Computed values

Ca₄Ga₂Si₅ [P2/m, monoclinic]; r2SCAN meta-GGA; nearest-neighbour Ga–Ga distance 2.36 angstrom; nearest-neighbour Si–Si distance 2.36 angstrom; d_NN(Ga–Si) 2.39 angstrom; d_NN(Ca–Si) 3.01 angstrom